Simulation summary

Q: What does HSE06+D3 give for TiHfS3Se [Pm]?
A: The calculated energy band gap is 0.75 eV.

Task: estimate the r2SCAN+rVV10 result for SnWS2Se2 [P-3m1].
Answer: calculated energy band gap 0.00 eV

Q: What does revPBE0 give for AlTaO4 (aluminum orthotantalate) [P1] (on the lattice of GaTaO4)?
A: The calculated energy band gap is 5.33 eV.

Q: What does DFT-LDA give for Al2HgNi3 [P4/mmm] (on the lattice of Ni3ZnAl2)?
A: The calculated energy band gap is 0.00 eV.

Task: estimate the GGA-PBEsol result for WNb5C3N3 [P3m1] (-1.5% biaxial strain in the (10-10) plane).
Answer: calculated energy band gap 0.00 eV

Q: What does PBE0-1/3 give for GaAlIn3PAs4 [C2] (-4.5% biaxial strain in the (100) plane)?
A: The calculated energy band gap is 2.23 eV.

Task: estimate the HSE result for YMnNiP2 [I-4m2].
Answer: calculated energy band gap 0.00 eV

Task: estimate the HSE result for In3NP2 [P3m1] (-1.6% biaxial strain in the (0001) plane).
Answer: calculated energy band gap 0.00 eV

Q: What does B1WC give for FeRuP4 [P2/m] (+2% biaxial strain in the (001) plane, other dimensions held)?
A: The calculated energy band gap is 1.24 eV.

Task: estimate the HSE result for KCsH2I4 [I422].
Answer: calculated energy band gap 4.65 eV

Task: estimate the GGA-PBEsol result for Ga3AgFe2 [P4/mmm].
Answer: calculated energy band gap 0.00 eV

Q: What does HSE give for CsRbSrH4 [Cmcm]?
A: The calculated energy band gap is 3.87 eV.